Q: What does PBEsol give for Se on C's site in 4H-SiC (P63mc) (4H polytype, hexagonal (h) C site, neutral) (remark: from a small supercell, whose images affect the defect strongly)?
A: The shortest Se–Si distance around Se (×3) is 2.24 Å, the Se–Si bond-stretching force constant (3 nearest Si neighbours) is 10.8 eV/Å², the Se–Si distance (4th nearest Si atom) is 2.41 Å and the spring constant along the line from selenium to the 4th closest silicon atom is 4.3 eV/Å².